Formula; Symmetry; Case; Method; Remark; Result; observed
Zr2SeTe3; P3m1; -; rev-vdW-DF2; -; "density ρ 6.100 g/cm³; nearest-neighbor distance averaged over all atoms 2.850 Å; unit cell dimension a 3.847 Å; c lattice constant 13.68 Å; Zr-site bond length averaged over the 6 nearest neighbours 2.871 Å"; -
In3GaSb4; P-43m; -; PBE; -; wavenumber of the lowest-lying optical phonon at the Brillouin zone centre (negative if imaginary) 34.25 cm^-1; -
InTaCl8; P2; -; HSE03; -; calculated smallest valence-to-conduction band gap at the same k-point 3.610 eV; -
CsRe2P2; I4/mmm; -; PBEsol; without LO-TO splitting; top zone-centre optical mode 399 cm^-1; -
Sn4Ge9Pb3; P3m1; -; PET-OMAD-S (machine-learned potential); -; ΔH_f 0.17 eV/atom; -
Ge2TiSiN4; I-4; -; r2SCAN; -; volume 13.2 Å³ per atom; -
WSSe; P-6m2; P-6m2 order with 35% unlike pairs; GFN1-xTB (tight binding); -; energy measured from that of the P-6m2 ordering with an unlike-pair fraction of 30% 4.911 meV/atom; -
β-Ge3N4; P6_3/m; +0.8% [0001] uniaxial strain; PBE; -; "strain-induced change in total energy 0.895 meV/atom; uniaxial stress σ (positive in tension) 2.754 GPa"; -
Bi2RuFeO6; R3; uniaxial ε_[0001] = +3%, ε_⊥ = 0; LDA; -; calculated bandgap 0.00 eV; -
KLiO8Br2; R-3m; at 5 GPa; PBE0@PBE; -; calculated smallest valence-to-conduction band gap at the same k-point 5.797 eV; -
CuCNTe; R3m; -; r2SCAN; doubtful: it includes the strain energy of another functional's geometry; ΔH_f 0.32 eV/atom; -
Al3PAsSb; Imm2; -; PBE; doubtful; average electron effective mass 0.18 m0; -
MoWO4; Cmmm; -; WC; -; density of states N(E) averaged over approximately E_F ± 0.2 eV 0.289 states/eV per atom; -
CdS; Fm-3m; fixed CdSe cell; PBEsol; -; "nearest-neighbor distance averaged over all atoms 2.815 Å; S-site bond length averaged over the 6 nearest neighbours 2.815 Å"; -
Cs2PbHgBr6; P4/mmm; -; PBEsol; -; volume 37.3 Å³ per atom; -
rock-salt AgCl; Fm-3m; +2.4% biaxial strain in the (111) plane; GFN1-xTB (tight binding); -; average electron effective mass 0.74 m0; unstrained AgCl (Fm-3m): electron mass 0.431 m_e (polaron mass, cyclotron resonance)